First-principles data

We ran r²SCAN on Ba2Pd3AuGa4 in P-4m2 and found that its Au–Ga nearest-neighbor distance is 2.61 Å, its Pd–Ga nearest-neighbor distance is 2.61 Å and its Ba–Pd nearest-neighbor distance is 3.45 Å.

When La3BiN in Pm-3m is calculated with r²SCAN+rVV10, the real permittivity ε′ at 633 nm is -0.68 and the imaginary relative permittivity (2nk) at 633 nm is 8.2.

We ran r²SCAN on orthorhombic TaNbGe in Pnma and found that its Ge 4p electron count per atom (filled states) is 2.9 and its band center ε_4p − E$_F$ of occupied Ge states is -3.93 eV.

We ran r²SCAN on tetragonal YAu$_6$Si$_2$ in P4/mmm (remark: metallic, and in good metals electrons carry most of the heat) and found that its Wiedemann–Franz estimate of κ$_e$ at T = 300 K is 31 W/m-K, its ratio of bulk modulus to shear modulus is 5.36, its speed of sound (longitudinal) is 3.48 km s⁻¹, its transverse acoustic velocity is 1.34 km s⁻¹, its average acoustic velocity is 1.52 km s⁻¹, its Debye temperature θ$_D$ is 173 K and its κ$_{ph}$,min is 0.50 W/m-K.

When monoclinic ruthenium diselenide (RuSe$_2$) in C2/m is calculated with r²SCAN+rVV10, the calculated smallest direct band-gap energy E$_g$,dir is 0.62 eV.

When RbAg2NbSe4 in Ama2 is calculated with r²SCAN+rVV10, the average Bader charge of Rb is 0.86 e, the average Bader charge of Ag is 0.23 e, the average Bader charge of Nb is 1.63 e and the average Bader charge of Se is -0.74 e.

We ran r²SCAN on 4H-copper and found that its density of states at the Fermi energy is 0.30 per eV per atom.

When monoclinic C$_5$H$_4$AgF$_3$N$_2$O$_3$S in C2/c is calculated with r²SCAN+rVV10, the m$_e$*[010] is 2.9 m_0 and the out-of-plane (⊥ ab) electron effective mass m* is 21 m_0.

We ran r²SCAN+U on monoclinic Ac$_2$ScCrO$_6$ in P2$_1$/c and found that its ΔE$_f$ is -3.56 eV per atom.

When Sc6ZnAs2 in P-62m is calculated with r²SCAN, the volume-normalised absorption cross-section of a small spherical particle in water over 400–700 nm is 19 μm²/μm³ and the volume-normalised absorption cross-section of a small spherical particle in water over 700–1350 nm is 5.0 μm²/μm³.

We ran r²SCAN on orthorhombic Ta$_2$Mo in Cmcm and found that its bare plasma frequency ω$_{pl}$ is 6.51 eV, its v$_F$,rms is 6.08 ×10⁵ m/s, its product of resistivity and mean free path is 7.51 ×10⁻¹⁶ Ω m², its ω$_p$,min is 5.31 eV, its Drude plasma energy (maximum over directions) is 7.59 eV and its figure of merit ρλ along the optimal transport axis is 5.57 ×10⁻¹⁶ Ω m².

We ran r²SCAN+rVV10 on monoclinic C$_3$H$_5$ClN$_2$O in P2$_1$/c and found that its energy above hull (E$_{hull}$) is 346 meV atom⁻¹, its cohesive energy is 4.29 eV per atom and its D$_{calc}$ is 1.65 g cm⁻³.

We ran r²SCAN on orthorhombic Ba$_2$Zn$_3$Al in Fmmm and found that its R at λ = 450 nm is 39 %, its R at λ = 550 nm is 60 %, its R at λ = 633 nm is 64 % and its R at λ = 650 nm is 65 %.

We ran r²SCAN on orthorhombic La$_4$IrSi$_3$ in Pmm2 and found that its Si 3p electron count per atom (filled states) is 2.8 and its band center ε_3p − E$_F$ of occupied Si states is -2.70 eV.

We ran r²SCAN on trigonal LiBaPt$_2$Sn$_2$ in P$\bar{3}$m1 and found that its magnitude of the Ba quadrupole coupling constant is 52.0 MHz, its highest ν$_{NQR}$(Ba) is 26.0 MHz, its V$_{zz}$(Sn) is 9.53 ×10²¹ V/m² and its asymmetry parameter of the electric field gradient at Sn is 0.00.

We ran r²SCAN on monoclinic Mg$_2$Pd$_2$Zn$_3$ in C2/m and found that its bare plasma frequency ω$_{pl}$ is 6.10 eV, its v$_F$,rms is 9.29 ×10⁵ m/s, its product of resistivity and mean free path is 13.0 ×10⁻¹⁶ Ω m², its ω$_p$,min is 4.69 eV, its Drude plasma energy (maximum over directions) is 7.20 eV and its figure of merit ρλ along the optimal transport axis is 9.89 ×10⁻¹⁶ Ω m².

When Nb2Te4O13 in P-1 is calculated with r²SCAN, the density-of-states mass of conduction electrons is 3.8 m_0, the electron effective density of states (Nc) at 300 K is 1.9e+20 per cm³, the energy of the next conduction band above the lowest one is 0.02 eV, the hole mass is 12 m_0, the m$_h$* (DOS) is 7.8 m_0 and the hole effective density of states (Nv) at 300 K is 5.4e+20 per cm³.

We ran r²SCAN on orthorhombic La$_3$NiRh$_2$InSn$_2$ in Amm2 and found that its tin 5s density of states at the Fermi energy per eV per tin atom is 0.029 and its tin 5p density of states at the Fermi energy per eV per tin atom is 0.52.

We ran r²SCAN on tetragonal Ca$_2$Zn$_4$InAl$_3$ in P$\bar{4}$m2 and found that its wavelength of the reflectance dip is 730 nm and its dip reflectance is 47 %.

When Ac2Pd2Au in Cmmm is calculated with r²SCAN, the volume-normalised absorption cross-section of a small spherical particle in water over 400–700 nm is 21 μm²/μm³ and the volume-normalised absorption cross-section of a small spherical particle in water over 700–1350 nm is 7.1 μm²/μm³.

When orthorhombic FeCu$_2$Al$_3$ in Cmmm is calculated with r²SCAN, the net magnetization is 0.00 μB per atom.

When Ti4CrSi3 in I4/mcm is calculated with r²SCAN, the minimum Cr–Cr interatomic distance is 2.44 Å, the minimum Si–Si interatomic distance is 2.44 Å, the Cr–Si nearest-neighbor distance is 2.47 Å and the Ti–Si nearest-neighbor distance is 2.59 Å.

When hexagonal MgMnB$_4$ in P6/mmm is calculated with r²SCAN, the minimum B–B interatomic distance is 1.75 Å, the Mn–B nearest-neighbor distance is 2.33 Å and the Mg–B nearest-neighbor distance is 2.49 Å.

We ran r²SCAN on tetragonal MgIn$_{12}$Sn$_3$ in P4/mmm and found that its volume-normalised absorption cross-section of a small spherical particle in water over 400–700 nm is 3.9 μm²/μm³ and its volume-normalised absorption cross-section of a small spherical particle in water over 700–1350 nm is 1.1 μm²/μm³.

We ran r²SCAN on Ac2OS2 in P21/c and found that its Ac 6d electron count per atom (filled states) is 1.4, its DOS-weighted average of E − E$_{VBM}$ over occupied Ac 6d states is -2.45 eV, its Ac 5f electron count per atom (filled states) is 0.4, its DOS-weighted average of E − E$_{VBM}$ over occupied Ac 5f states is -1.86 eV, its O 2p electron count per atom (filled states) is 4.7 and its DOS-weighted average of E − E$_{VBM}$ over occupied O 2p states is -2.12 eV.

We ran r²SCAN+rVV10 on defect chalcopyrite mercury gallium telluride in I$\bar{4}$ and found that its elastic constant C$_{11}$ is 49.4 GPa, its elastic constant C$_{12}$ is 21.6 GPa, its elastic constant C$_{13}$ is 28.4 GPa, its elastic constant C$_{33}$ is 50.3 GPa, its elastic constant C$_{44}$ is 27.1 GPa and its elastic constant C$_{66}$ is 23.5 GPa.

We ran r²SCAN+U on tetragonal GaGeMoO$_6$ in P4$_2$nm and found that its maximum integrated spin magnetization within an atomic sphere is 0.57 Bohr magnetons, its splitting between spin-up and spin-down bands averaged over the top 1 eV of filled states is 0.034 eV, its mean spin splitting ⟨ΔE$_s$⟩ of the empty bands (lowest 1 eV) is 0.10 eV and its ΔE (lowest non-altermagnetic order minus lowest altermagnetic order) is 6.0 meV per magnetic atom.

We ran r²SCAN on hexagonal TmPt$_2$B in P6$_2$22 and found that its R at λ = 450 nm is 43 %, its R at λ = 550 nm is 50 %, its R at λ = 633 nm is 47 % and its R at λ = 650 nm is 47 %.

We ran HSE06 on tetragonal Cs$_2$CaH$_2$F$_2$ in I4/mmm and found that its calculated band gap E$_g$ is 4.57 eV.

We ran r²SCAN on monoclinic BiGaHfO$_5$ in C2/c and found that its average Bader charge of Bi is 2.02 e, its average Bader charge of Ga is 1.93 e, its average Bader charge of Hf is 2.73 e and its average Bader charge of O is -1.34 e.

We ran r²SCAN on orthorhombic MoPd$_2$Pt$_3$ in Cmmm and found that its density of states at the Fermi energy is 0.77 per eV per atom.

We ran r²SCAN+rVV10 on NbIBrCl2 in Immm and found that its ΔE$_f$ is -1.23 eV per atom.